First-principles data

When ordered BaAu2In1.5Ga0.5 [P-4m2] is calculated with r2SCAN meta-GGA, the absorption of a small sphere in water (400 to 700 nm) is 26 μm²/μm³ and the absorption of a small sphere in water (700 to 1350 nm) is 4.7 μm²/μm³. We ran r2SCAN meta-GGA on Ca2PtSn3 [Cm] and found that its absorption of a small sphere in water (400 to 700 nm) is 14 μm²/μm³ and its absorption of a small sphere in water (700 to 1350 nm) is 5.2 μm²/μm³. When HfRh5Sc4 [P4/mmm] is calculated with r2SCAN meta-GGA, the absorption of a small sphere in water (400 to 700 nm) is 21 μm²/μm³ and the absorption of a small sphere in water (700 to 1350 nm) is 6.8 μm²/μm³. When Ag2LaMg3 [P6/mmm] is calculated with r2SCAN meta-GGA, the absorption of a small sphere in water (400 to 700 nm) is 30 μm²/μm³ and the absorption of a small sphere in water (700 to 1350 nm) is 3.8 μm²/μm³. When B4Ca2Co3Rh2 [Fmmm] is calculated with r2SCAN meta-GGA, the absorption of a small sphere in water (400 to 700 nm) is 18 μm²/μm³ and the absorption of a small sphere in water (700 to 1350 nm) is 4.6 μm²/μm³. We ran r2SCAN meta-GGA on Ga4Rh2Y3 [C2/m] and found that its absorption of a small sphere in water (400 to 700 nm) is 20 μm²/μm³ and its absorption of a small sphere in water (700 to 1350 nm) is 5.0 μm²/μm³. We ran r2SCAN meta-GGA on C5Ti6 [C2/m] and found that its absorption of a small sphere in water (400 to 700 nm) is 12 μm²/μm³ and its absorption of a small sphere in water (700 to 1350 nm) is 5.7 μm²/μm³. When Sc2Zr3Ni2 [C2/m] is calculated with r2SCAN meta-GGA, the absorption of a small sphere in water (400 to 700 nm) is 16 μm²/μm³ and the absorption of a small sphere in water (700 to 1350 nm) is 4.6 μm²/μm³. When Au2Ca3Pb3 [P-62m] is calculated with r2SCAN meta-GGA, the absorption of a small sphere in water (400 to 700 nm) is 23 μm²/μm³ and the absorption of a small sphere in water (700 to 1350 nm) is 2.7 μm²/μm³. We ran r2SCAN meta-GGA on AgGa2Sr5 [I4/mcm] and found that its absorption of a small sphere in water (400 to 700 nm) is 46 μm²/μm³ and its absorption of a small sphere in water (700 to 1350 nm) is 8.2 μm²/μm³. When Ca2Pd5Zn5 [Pmmm] is calculated with r2SCAN meta-GGA, the absorption of a small sphere in water (400 to 700 nm) is 25 μm²/μm³ and the absorption of a small sphere in water (700 to 1350 nm) is 4.5 μm²/μm³. We ran r2SCAN meta-GGA on HgPa3 [P4/mmm] and found that its absorption of a small sphere in water (400 to 700 nm) is 10 μm²/μm³ and its absorption of a small sphere in water (700 to 1350 nm) is 2.9 μm²/μm³.